First-principles data

* Sc2YInO6 (space group R3): DFT (LDA) E_f -3.42 eV atom⁻¹
* TaNbVCN2 (space group Pm): DFT (PBEsol) E_f -0.87 eV atom⁻¹
* Br1 Cl1 Ti1 (space group P4/nmm, #129): TPSS (remark: doubtful: it includes the strain energy of another functional's geometry) E_f -1.12 eV atom⁻¹
* GaTeCl (space group Pnnm): PET-MAD-S 1.6+D3(BJ) (machine-learned potential) E_f -0.89 eV atom⁻¹
* Ni2GaAl2 (space group P3m1): DFT (PBEsol) E_f -0.58 eV atom⁻¹
* cassiterite (stannic oxide): PW91 (remark: doubtful: it includes the strain energy of another functional's geometry) E_f -1.71 eV atom⁻¹; vs lab value: formation enthalpy = -577.63 kJ/mol (tetragonal, 298 K)
* As1 Nb2 O10 P1 (space group P-4m2, #115): DFT (PBE) E_f -2.21 eV atom⁻¹
* Ga1 In1 Se1 Te1 (space group Cm, #8): DFT (r2SCAN) (remark: doubtful: it includes the strain energy of another functional's geometry) E_f -0.52 eV atom⁻¹
* Cd4 Mg1 Te6 Zn1 (space group Cm, #8): DFT (PBEsol) E_f -0.45 eV atom⁻¹
* Cs2 F1 I1 (space group P4/mbm, #127): DFT (PBEsol) E_f -2.13 eV atom⁻¹
* IGZO (space group Imma, #74): DFT (PBE) E_f -1.63 eV atom⁻¹
* Ni1 Ru1 Si2 Zr1 (space group I-4m2, #119): DFT (PBE) E_f -0.79 eV atom⁻¹